ωB97M-V//ωB97X-D3(BJ) run on gaseous SiMe2(NH2), name: amidodimethylsilicon finished: ΔE_relax (cation, neutral geometry → cation geometry) = -1.18 eV, negative-ion energy change on relaxing from the neutral's geometry = -0.62 eV
ωB97M-V//ωB97X-D3(BJ) run on gaseous SiCpH3, name: (cyclopentadienyl)silane finished: ΔE_relax (cation, neutral geometry → cation geometry) = -0.31 eV
ωB97M-V//ωB97X-D3(BJ) run on gaseous NiClBr, name: bromochloronickel (remark: a ground state's spin is unsure) finished: ΔE_relax (cation, neutral geometry → cation geometry) = -0.08 eV
ωB97M-V//ωB97X-D3(BJ) run on gaseous Te(SMe)2, name: bis(methanethiolato)tellurium finished: ΔE_relax (cation, neutral geometry → cation geometry) = -0.36 eV